Simulation summary

compound	symmetry	case	theory	remark	result
Cd3BeTe4	P-43m, cubic	light: 638, lifetime: 1, gap: G0W0, bands: semilocal	a photovoltaic cell's simulation (drift-diffusion, with G0W0's gap and AMSET on r2SCAN's bands)	-	optical-to-electrical conversion efficiency under 638 nm laser irradiation 0.00 %
Hf3ZrC2	R-3m, rhombohedral	-	the RPA on the bulk modulus (on r2SCAN's orbitals)	-	bulk modulus K calculated within the RPA 154 GPa
Cs2VSe3	Cmcm, orthorhombic	-	r2SCAN	the magnetic order is undecided	max. atomic moment 1.12 μB; magnetisation μ_0M 0.06 T; energy by which FM order is favored over the best competing order 0.0 meV per magnetic atom
TlTaS3	Pnma, orthorhombic	-	r2SCAN+rVV10	-	net spin moment 0.00 μB per atom